DFT results

C7Si5 [Cm, No. 8] / DFT (r2SCAN) / density of states within about 0.4 eV of the Fermi level: 0.076 states/eV per atom
Ge3SnO4, 2D sheet / DFT-PBE (remark: doubtful) / electron affinity: 2.63 eV
InAlN2 [P3m1] / GW (G0W0@PBEsol) / calculated band gap: 1.78 eV [experiment: Al0.5In0.5N (alloy, wurtzite, P63mc): optical gap = 2.56 eV (film, sputtered on sapphire, degenerate n-type 10^20-10^21 cm-3, Burstein-Moss shifted)]
ScGe2SbTe5 [P3m1], -0.5% uniaxial strain along [11-20] / rev-vdW-DF2 / lattice constant a: 4.213 Å / lattice constant c: 17.09 Å / density: 6.025 g/cm³ / mean distance to the nearest neighbour: 2.927 Å / shortest distance from Sc to its first shell of neighbours: 2.884 Å / longest distance from Sc to its first shell of neighbours: 3.019 Å